Computed values

isolated Cr atom on substrate-free 1H-WSe2 single layer with a through-thickness Se divacancy, one Se atom missing from each face at the same lateral site by RPBE on r2SCAN+rVV10 geometries (remark: not checked against measurements; the top is a crossing of two electronic states; assumes that the spin changes freely) -> activation energy for penetration of the sheet from the site where it lands 2.06 eV
gas-phase reaction WCl5(NCMe) → WCl5 + MeCN, NCMe: acetonitrile by a collision-limit estimate on ωB97M-V//PBE0-D3(BJ) (remark: not checked against measurements; spin-orbit coupling is treated only roughly) -> maximum possible log10 k∞ at 200 °C, k∞ in s⁻¹ 8.8, maximum possible log10 k∞ at 300 °C, k∞ in s⁻¹ 10.2, maximum possible log10 k∞ at 400 °C, k∞ in s⁻¹ 11.1
α-cristobalite SiO2(101) with 4.9 single silanols per nm², reaction O-SiHCl2* + H → O-SiHCl* + HCl (ligand's removal by a hydrogen atom; following O-H* + SiHCl3 → O-SiHCl2* + HCl; the grafted Si is bonded to one O of the surface), 1.63 nm² cell by r2SCAN+rVV10 (remark: no other adsorption site was searched) -> zero-point energy correction to the adsorption energy before reaction 0.03 eV
β-Si3N4(0001) with 6.0 Si-H and 6.0 NH per nm², etch step (*N)2(*NH)SiH + HF(g) + H2O(g) → (*N)2(*NH)SiF + H2(g) + H2O(g) (HF replacing H, with H2O as the proton's relay), 1.50 nm^2 surface supercell by r2SCAN+rVV10 -> ν_imag of the transition state (lower bound) 566 cm-1
[MoCl(OH)4(H2O)]⁻(aq), octahedral, spin multiplicity 3 by ωB97M-V/SMD//B3LYP-D4 with 12 explicit outer waters -> sum of IAO charges on the outer-shell water molecules -0.25 e
nickeline (nickel arsenide) (space group P6_3/mmc), (10-10) single crystal, in-plane transport perpendicular to [-12-10], fully diffuse surface scattering (p = 0) by r2SCAN + a Boltzmann size-effect model (remark: not checked against measurements; its bulk resistivity comes from a calculation that missed its lab check; the lattice has imaginary phonons at 295 K in one or more functionals) -> ρ(295 K) of a square wire, w = h = 5 nm 31.5 micro-ohm cm, ρ(295 K) of a square wire, w = h = 10 nm 22.6 micro-ohm cm, ρ(295 K) of a square wire, w = h = 20 nm 18.0 micro-ohm cm
Cl–Ge pair (neutral atoms, isolated), collision: head-on, energy: CM frame, electronic state: lowest found by scalar-relativistic ωB97M-V (remark: not checked against measurements) -> minimum interatomic separation R_min in a collision at 1 eV 1.633 angstrom, minimum interatomic separation R_min in a collision at 3 eV 1.571 angstrom, minimum interatomic separation R_min in a collision at 10 eV 1.435 angstrom, minimum interatomic separation R_min in a collision at 30 eV 1.240 angstrom, minimum interatomic separation R_min in a collision at 100 eV 0.968 angstrom, minimum interatomic separation R_min in a collision at 300 eV 0.722 angstrom
rutile TiO2 (space group P42/mnm), Al on Ti's site, charge +1, spin 1, about Cs symmetry, nucleus: O with 3 Ti at 1.92 to 2.04 Å, 2.75 Å from the atom with the most spin, mean of 2 alike by PBEsol on HSE06 geometries -> ¹⁷O isotropic hyperfine coupling constant -4.19 MHz, ¹⁷O dipolar hyperfine coupling T (A∥ = a_iso + 2T) 2.99 MHz, eQV_zz/h at the ¹⁷O nucleus -1.30 MHz, Voronoi spin population of the atom 0.071 electrons
elementary step Zn(C2H5)* → Zn* + C2H5* on the (111) surface of iridium by harmonic transition-state theory on r2SCAN+rVV10//rev-vdW-DF2 (remark: the same calculation in rev-vdW-DF2 missed its lab check on barriers; no saddle, as the path falls straight to the products) -> log10 of the forward rate coefficient in s⁻¹ at 200 °C 10.1, log10 of the forward rate coefficient in s⁻¹ at 300 °C 10.2, log10 of the forward rate coefficient in s⁻¹ at 400 °C 10.3, lg(k_rev/s⁻¹) at 300 °C, site-normalised, unit coverages 9.2
Si3Ge (P-4m2) with Bi on 2.08% of the Si sites (7.5×10²⁰ cm⁻³), ordered alloy, periodic array of neutral dopants, site beside 2 Si and 2 Ge, at the undoped r2SCAN lattice, site symmetry mm2, no spin-orbit coupling by LAK on r2SCAN geometries (remark: not checked against measurements; another form is close in energy, and other methods may prefer it; the sampled k-points may miss some valleys) -> Fermi energy measured from the bottom of the conduction band in the dopant-free host with as many added electrons and a uniform neutralizing background 0.359 eV
a-InGaZnO4, In atom (neighbours O at 2.08, 2.10, 2.13, 2.15 and 2.16 Å; nearest metal Zn at 2.94 Å; 4.05 Å from the defect) at interstitial H (charge 0; as H on metal; nearest metals Zn at 1.6 Å, In at 2.0 Å, Zn at 2.5 Å, Zn at 2.7 Å and Ga at 3.0 Å) by LAK on r2SCAN geometries (remark: a learned potential made the glass; the structure isn't a minimum in HSE06; the isotropic part lacks core polarization; this form is never the stable one in HSE06) -> isotropic hyperfine parameter a for In-115 -40.2 MHz, weakest principal hyperfine coupling to the indium-115 nucleus -38.8 MHz, intermediate-magnitude principal value of the ¹¹⁵In hyperfine tensor -40.5 MHz, principal value of A(¹¹⁵In) with the largest magnitude -41.4 MHz
gas-phase ion-pair formation e⁻ + Mg(NHMe)2 → Mg(NHMe)⁻ + NHMe⁺ (rearranged) + e⁻ by ωB97M-V//ωB97X-D3(BJ) (remark: not checked against measurements) -> thermochemical onset at 0 K 8.05 eV
transition state for Si penetration into the Ta(110) surface, 1.6 Si atoms/nm², between its most stable site on the surface and that 2.15 to 4.3 Å deep by rev-vdW-DF2 (remark: the saddle leads to a state with a displaced host atom) -> largest shift in a host atom's position 0.69 angstrom, lattice distortion energy of the host 3.64 eV
substitutional nitrogen impurity (N_O) in an amorphous oxide of In and Zn in the atomic ratio 2:1, O site, d(O–In) = 2.10, 2.18, 2.26, 2.26 Å in the pristine structure by HISS (remark: a learned potential made the glass; not checked against measurements, and a related check on crystals missed; one site in one model) -> (+/-) charge transition level below the CBM 0.51 eV, (+/-) charge transition level above the VBM 2.24 eV
Al4Ca (space group I4/mmm), Ca vacancy by DFT (r2SCAN) (remark: not checked against measurements; a lower path may exist) -> migration volume in the basal plane 23.4 Å^3, in-plane attempt frequency ν* (Vineyard), basal plane 2.5 THz, absolute value of the imaginary vibrational frequency at the transition state for diffusion within the basal plane 4.4 THz
AlNi2Lu2 (space group Immm), structure optimized with r2SCAN, axes chosen so that c > b > a by DFT (r2SCAN) -> ρ₀λ product along a (constant mean free path approximation) 9.12 ×10⁻¹⁶ Ω m², resistivity–mean free path product for transport along b, constant-λ approximation 27.5 ×10⁻¹⁶ Ω m², ρ₀λ product along c (constant mean free path approximation) 13.3 ×10⁻¹⁶ Ω m², ρ_0λ from the directionally averaged conductivity in the constant-mean-free-path approximation 13.6 ×10⁻¹⁶ Ω m²
AlN(10-10) with 1 ML NH2 atop surface Al and 1 ML H atop surface N (one per site), gain peak (mostly the antisymmetric deformation of CH3 bonded to N; the higher in wavenumber of 2 such) in the infrared difference spectrum (after less before, reacting groups only, field normal to the surface, 20 cm-1 line width) of the step N-H* + Hf(NMe2)4 → N-Hf(NMe2)3* + HNMe2, supercell cross-section 0.9 nm² by r2SCAN+rVV10 (remark: noisy force constants; the product may have lower forms) -> harmonic frequency 1482 cm-1
single V adatom on suspended graphene with a tetravacancy made by removing one C atom and its three neighbours, each of its 6 edge atoms terminated by one H by r2SCAN+rVV10 (remark: this method missed its lab check) -> binding energy at the most stable site, relative to the free atom (positive = bound) 2.34 eV, adsorption energy at the most stable site relative to bulk V, negative if more stable than the bulk 2.57 eV, relative energy of the deepest site (zero: adatom on pristine sheet) -1.26 eV
3C-SiC (space group F-43m) doped with 1.8×10²¹ cm⁻³ N occupying 3.7% of the C sites, neutral dopant in a -43m configuration, repeated periodically, cell clamped at the dopant-free r2SCAN lattice by DFT (r2SCAN) (remark: not checked against measurements) -> mean bond distance between the nitrogen atom and its first neighbours 1.916 angstrom, off-site displacement of the nitrogen atom 0.00 angstrom, average first-nearest-neighbor (1NN) distance at the host site prior to substitution 1.887 angstrom
HfO2 (amorphous), reaction Hf-O + HBr → Hf-Br + H-O of one molecule with one Hf-O bond, product state at one 2.21 Å bond chosen for a low-energy transition state, attacked Hf bonded to 7 O, leaving O bonded to 3 Hf at 93° and 122° to that bond by r2SCAN+rVV10 (remark: a learned potential made the glass; other bonds change too; the molecule splits at another bond first; the attacked bond doesn't fully break) -> q_Bader(attacked Hf) 2.63 e, Bader effective charge of the departing O atom -1.36 e, partial charge (Bader) on the molecule's Br -0.63 e, q_Bader(transferred H) 0.59 e
Cu(hfac)(cod) adsorbed on Cu(111), cod: 1,5-cyclooctadiene, hfac: hexafluoroacetylacetonate by rev-vdW-DF2 (remark: some starts fell apart, so it may be short-lived) -> ZPE change on adsorption -0.02 eV, net Bader charge of the adsorbate -0.15 e, Δφ on adsorption at 1.41 nm² per adsorbate -0.49 eV, ω_max of the adsorbate (harmonic) 3129 cm-1
gas-phase conversion of BCl3 to BCl2OOH via protonolysis by H2O2 with release of HCl by PW6B95-D3(BJ)//ωB97X-D3(BJ) -> Δ_rH(298 K) -48.2 kJ/mol
InNa2 (space group C222_1), r2SCAN-relaxed structure, a < c < b by PBEsol + Boltzmann transport with a constant relaxation time (remark: the same calculation in r2SCAN missed its lab check on Hall coefficients for a constant mean free path; its Fermi surface is small, so slight doping could change this greatly) -> low-field ordinary Hall constant at 295 K for a field applied along the a direction (positive if hole-like) -126 ×10⁻¹⁰ m³/C, low-field Hall coefficient R_0 for H ∥ b at T = 295 K -234 ×10⁻¹⁰ m³/C, ordinary Hall resistivity per unit field ρ_H/B at 295 K for weak B along c (negative for electron-like conduction) -255 ×10⁻¹⁰ m³/C, orientationally averaged weak-field ordinary Hall coefficient at 295 K -205 ×10⁻¹⁰ m³/C
gaseous FeI, name: iron monoiodide by B2GP-PLYP-D3(BJ)//ωB97X-D3(BJ) (remark: not checked against measurements; a ground state's spin is unsure) -> vertical IE 7.72 eV, AIE 7.66 eV, EA (adiabatic) 1.61 eV